First-principles data

Compound  Space group  Method  Incompressibility [GPa]  experiment
Ba3Bi2  No. 62  r2SCAN+rVV10  25  -
CdIn2P4Sn  No. 111  r2SCAN+rVV10  69  -
LuScIr2  Fm-3m  r2SCAN  170  -
rock-salt TaC  Fm-3m  r2SCAN+rVV10  346  bulk modulus = 330 GPa (298 K, isothermal)